MS0 predicts that Au₁₃Ag₃ in No. 38 has a density of electronic states g(E) within roughly 0.4 eV on either side of the Fermi level of 0.290 states/eV per atom.